Computed values

* Pr3Si2S8Br in C2/c, (101) surface: DFT (r2SCAN) surface energy per unit area 0.44 J/m^2
* Sr2Au3Zn5 in Ibam, (130) surface: DFT (r2SCAN) surface energy per unit area 0.82 J/m^2